First-principles data

Crystal; Space group; Case; Method; Density of states within about 0.2 eV of the Fermi level [states/eV per atom]
tetragonal YZr2Zn (110); P4mm; 9.3 Å film; BEEF-vdW; 1.415
Cs4CaF5; I4/m; (001) surface, 9.0 Å film; r2SCAN+SOC; 0.290
tetragonal ZrNi2In5; I4/mmm; -; r2SCAN; 0.359
ScSbTe; Pnma; (010) surface, 8.1 Å film; optB88-vdW; 0.238